Simulation summary

r2SCAN run on CuGaRhO4 [P4122, tetragonal] finished: average second-order on-site IFC of Cu atoms = 98 N/m, average second-order on-site IFC of Ga atoms = 253 N/m, average second-order on-site IFC of Rh atoms = 531 N/m, average second-order on-site IFC of O atoms = 224 N/m
r2SCAN run on GaPOS3 [P1, triclinic] finished: largest linear electro-optic coefficient = 6.24 pm/V, maximum electro-optic figure of merit n³r = 62.3 pm/V, largest electro-optic n³r normalised to the permittivity along the field = 7.89 pm/V